At the r2SCAN level, C15b SnCu₄Mg shows an elastic shear modulus of 64 GPa and a tensile modulus of 162 GPa.